Calculated properties

Calculations on orthorhombic lanthanum platinum oxide (LaPtO3) (#57) with HSE06 yield an electron effective mass m* of 2.30 m_e.

Calculations on Rb2NaInH6 (Fm-3m) with r2SCAN yield an electron effective mass m* of 0.36 m_e.